| Compound | Symmetry | Functional | Volume [Å³ per atom] |
|---|---|---|---|
| SrCuSi | P213 | DFT (r2SCAN) | 22.1 |